| Compound | Space group | Functional | Result |
|---|---|---|---|
| NiPdAs | Pnma, no. 62 | DFT-r2SCAN | DOS(EF) 0.57 per eV per atom |
| Y11Ag4In9 | Cmmm | DFT-r2SCAN | ρλ along the worst axis 65.2 ×10⁻¹⁶ Ω m² |
| Pd₂PtAgAu₄ | P4/mmm, no. 123 | DFT-r2SCAN | N_4d(EF) of Pd in states/(eV·Pd atom) 0.43; N_5d(EF) of Pt in states/(eV·Pt atom) 0.56; N_4d(EF) of Ag in states/(eV·Ag atom) 0.053; N_5d(EF) of Au in states/(eV·Au atom) 0.12 |
| KNd₃Te₈ | P2₁/c, no. 14 | r²SCAN+rVV10 | E_f -1.34 eV per atom |
| LuOs₂Al₁₀ | Cmcm, no. 63 | DFT-r2SCAN | free-carrier plasma energy without interband screening 2.17 eV; lowest bare plasma energy over all polarisations 1.87 eV; lowest plasmon frequency 18.06 eV; solar energy absorption of an opaque layer 44 %; visible light transmittance of a 10 nm film 14 %; hyperbolic spectral bandwidth Δ(ħω) 0.00 eV |
| A-site-ordered perovskite DyCu₃Fe₄O₁₂ | - | r²SCAN+U | E_f -1.57 eV per atom |
| W₅SiB₂ | I4/mcm, no. 140 | DFT-r2SCAN | plasma frequency 5.02 eV; root mean square (RMS) electron velocity on the Fermi surface 4.99 ×10⁵ m/s; electrical resistivity times electron MFP 10.4 ×10⁻¹⁶ Ω m²; ωp,min 4.92 eV; max. plasma freq. 5.21 eV; resistivity × MFP along the best axis 9.58 ×10⁻¹⁶ Ω m² |
| BaBi(SeO3)2Cl | Cmc21 | r²SCAN shifted to the HSE06 gap | RI (long-wavelength limit) 2.00; ε∞ 4.00; optical constant n at 589 nm 2.05; birefringence Δn at long wavelengths 0.071; birefringence at 589 nm 0.075; Abbe number Vd 30 |